We ran r2SCAN+rVV10 on a regular Sn-Al bond with added H near the interface of amorphous Al2O3 on SnO(001) (0.7 Å into the SnO from interface 1) (remark: one site in one model; the passivant doesn't stay bonded at the defect; the defect moves or rebonds away from this site; not checked against measurements) and found that its binding energy (positive if bound) relative to interstitial H 5.3 Å into the SnO (Fermi level at the VBM of SnO) is 0.77 eV, its binding energy (positive if bound) relative to interstitial H 5.3 Å into the SnO (Fermi level at mid-gap of SnO) is 0.77 eV and its binding energy (positive if bound) relative to interstitial H 5.3 Å into the SnO (Fermi level at the CBM of SnO) is 0.77 eV.